Formula	System	Theory	Remark	Formation energy of the energetically most favourable site, charge +1 [eV]	E_form at the most stable site (q = -1, hydride only for q = -1) [eV]	Formation energy at the energetically preferred site for a hydroxyl beside a pair of trapped electrons, net charge -1 [eV]
interstitial H in amorphous InGaZnO4 (cooled at 3 K/ps)	168-atom sample no. 3, Fermi level at the conduction band minimum, against ½H2	DD-PBE0	a learned potential made the glass; not checked against measurements	-0.44	0.53	-0.17